DFT results

B3LYP-D4/C-PCM with no outer waters run on [CoF(OH)(H2O)4]⁰(aq), octahedral, spin multiplicity 4 finished: Co–F bond distance = 1.973 Å, length of the Co–O(H) bond = 1.958 Å, r_min(Co–O_water) = 2.223 Å, length of the longest cobalt–water bond = 2.245 Å
B3LYP-D4/C-PCM with no outer waters run on [CoF6]³⁻(aq), S = 0 state in an octahedral environment (remark: a species may have a lower form) finished: Co–F bond distance = 1.886 Å